At the r²SCAN+rVV10 level, RhGa₇O₁₁F₂ (#12) shows an E_f of -2.06 eV atom⁻¹.